compound	space group	method	remark	energy of formation [eV per atom]
trigonal Ba₃SrTaNbO₉	P3m1, #156	AM05	-	-3.08
hexagonal Ti₆AgGa	P6̄m2, #187	LDA+SOC	doubtful: it includes the strain energy of another functional's geometry	-0.13
BaSn2O3	Imma	SevenNet-l3i5 (machine-learned potential)	doubtful: it relaxed to a cell whose proportions differ from the given one's by over 8%	-1.79
La2In2Si3Ge	P3m1	GGA-PBEsol	-	-0.43
orthorhombic Sr₂CuRuFe₂Si₄	C222, #21	GGA-PBEsol	doubtful	-0.46
monoclinic Mg₄Pt₃AuAl₂	C2, #5	GGA-PBEsol	-	-0.75
orthorhombic Ni₂AgSn	Cmcm, #63	MACE-MPA-0 (machine-learned potential)	-	-0.05
monoclinic Ba₄FeCoO₆	C2/m, #12	r²SCAN	-	-2.34
monoclinic Zn₂Ge₂Bi₃As	C2, #5	r²SCAN	-	0.06
orthorhombic ordered Cd₀.₅Zn₀.₅S	Pmn2₁, #31	vdW-DF3-opt1	-	-0.79
rhombohedral Hg₇S₄Se₃	R3m, #160	GGA-PBEsol	-	-0.19
CaAg2SnSe4	I-4	PET-MAD-S 1.6 (machine-learned potential)	-	-0.72